According to r2SCAN meta-GGA, Sc7RhCl12 [R-3] has a main component Vzz of the EFG tensor at Rh of 14.6 ×10²¹ V/m² and an asymmetry parameter η of the Rh EFG tensor of 0.24.